Computed values

crystal & case & method & remark & (φ$_n$^top − φ$_n$^bottom)/e at zero displacement field [V] \\
\hline
a shorted capacitor of polar (Pca21) Hf0.5Zr0.5O2 (001) between O-ended RuO2(100) electrodes & 8 cation planes thick, ordered alloy, rutile RuO2 strained to fit the film, abrupt single-domain model, polarization counted from cubic fluorite, with 1/2 O added for each outermost cation at its top interface & PBEsol on r2SCAN+rVV10 geometries & not checked against measurements; sensitive to spin; such voltages were far off in lab checks, mostly with the wrong sign & 1.33 \\
a shorted capacitor of polar (Pca21) Hf0.5Zr0.5O2 (111) between Ru(0001) electrodes & 6 cation planes thick, ordered alloy, hcp Ru strained to fit the film, abrupt single-domain model, polarization counted from cubic fluorite, with Mo in place of the metal of the electrode's first plane at its top interface & r2SCAN+rVV10 & not checked against measurements; such voltages were far off in lab checks, mostly with the wrong sign & -0.62 \\
a shorted capacitor of tetragonal (P4mm) PbTiO3 (001) between Co-ended CoAl(001) electrodes & 16 cation planes thick, ending in TiO2 below and PbO above, CsCl-type CoAl strained to fit the film, abrupt single-domain model & RPBE on r2SCAN+rVV10 geometries & not checked against measurements; carriers spilled into the film in r2SCAN+rVV10, so barriers and fields reflect a pinned band edge, not the interface; sensitive to spin; such voltages were far off in lab checks, mostly with the wrong sign & -0.03 \\
metal-ferroelectric-metal stack of (001)-oriented Pca2_1 Hf$_{0.5}$Zr$_{0.5}$O$_2$ and Si-terminated CoSi$_2$(001) at zero bias & 8 cation planes thick, ordered alloy, fluorite-type CoSi2 strained to fit the film, abrupt single-domain model, polarization counted from cubic fluorite, with 1/2 N added for each outermost cation at its top interface & LDA on r2SCAN+rVV10 geometries & not checked against measurements; the electrode is strained by up to 5.1%; such voltages were far off in lab checks, mostly with the wrong sign & -0.35 \\
Ru/o-HfO$_2$/Ru stack in short circuit ((111)-oriented Pca2_1 film, (0001)-oriented metal) & 6 cation planes thick, hcp Ru strained to fit the film, abrupt single-domain model, polarization counted from cubic fluorite, with 1 O removed for each outermost cation at its top interface & LDA on r2SCAN+rVV10 geometries & not checked against measurements; such voltages were far off in lab checks, mostly with the wrong sign & -0.33 \\
short-circuited TiN(111)/Hf$_{0.5}$Zr$_{0.5}$O$_2$(001)/TiN(111) capacitor with a polar Pca2_1 film and Ti-terminated electrodes & 8 cation planes thick, ordered alloy, rock-salt TiN strained to fit the film, abrupt single-domain model, polarization counted from cubic fluorite, with 1/2 O removed and 1/2 N added for each outermost cation at its top interface & LDA on r2SCAN+rVV10 geometries & not checked against measurements; such voltages were far off in lab checks, mostly with the wrong sign & 0.13 \\
short-circuited TiN(111)/HfO$_2$(001)/TiN(111) capacitor with a polar Pca2_1 film and Ti-terminated electrodes & 8 cation planes thick, rock-salt TiN strained to fit the film, abrupt single-domain model, polarization counted from cubic fluorite, with 1/2 O added and 1/2 H added for each outermost cation at its top interface & PBEsol on r2SCAN+rVV10 geometries & not checked against measurements; such voltages were far off in lab checks, mostly with the wrong sign & -0.02 \\
Mo/o-ZrO$_2$/Mo stack in short circuit ((001)-oriented Pca2_1 film, (110)-oriented metal) & 8 cation planes thick, bcc Mo strained to fit the film, abrupt single-domain model, polarization counted from cubic fluorite, with 1/2 H added for each outermost cation at its top interface & LDA on r2SCAN+rVV10 geometries & not checked against measurements; such voltages were far off in lab checks, mostly with the wrong sign & 0.03 \\
W/o-Hf$_{0.5}$Zr$_{0.5}$O$_2$/W stack in short circuit ((001)-oriented Pca2_1 film, (110)-oriented metal) & 8 cation planes thick, ordered alloy, bcc W strained to fit the film, abrupt single-domain model, polarization counted from cubic fluorite, with Zr in place of all the outermost cations at its top interface & LDA on r2SCAN+rVV10 geometries & not checked against measurements; such voltages were far off in lab checks, mostly with the wrong sign & 0.04 \\
Mo/o-Hf$_{0.5}$Zr$_{0.5}$O$_2$/Mo stack in short circuit ((001)-oriented Pca2_1 film, (110)-oriented metal) & 8 cation planes thick, ordered alloy, bcc Mo strained to fit the film, abrupt single-domain model, polarization counted from cubic fluorite, with Sc in place of all the outermost cations and 1/2 O removed for each outermost cation at its top interface & PBEsol on r2SCAN+rVV10 geometries & not checked against measurements; such voltages were far off in lab checks, mostly with the wrong sign & 0.22 \\
(001)-oriented polar orthorhombic Hf$_{0.5}$Zr$_{0.5}$O$_2$ film (space group Pca2_1) between two short-circuited RuAl(110) electrodes & 8 cation planes thick, ordered alloy, CsCl-type RuAl strained to fit the film, abrupt single-domain model, polarization counted from cubic fluorite, with 1/2 N added for each outermost cation at its top interface & PBEsol on r2SCAN+rVV10 geometries & not checked against measurements; such voltages were far off in lab checks, mostly with the wrong sign & -0.05 \\
(0001)-oriented wurtzite Al$_{0.67}$Sc$_{0.33}$N between shorted (110)-oriented molybdenum electrodes & 8 cation planes thick, ordered alloy with zigzag chains of the rarer cation, bcc Mo strained to fit the film, abrupt single-domain model, with Ru in place of the metal of the electrode's first plane at its top interface & PBEsol on r2SCAN+rVV10 geometries & not checked against measurements; an electrode reconstructed; such voltages were far off in lab checks, mostly with the wrong sign & 0.23 \\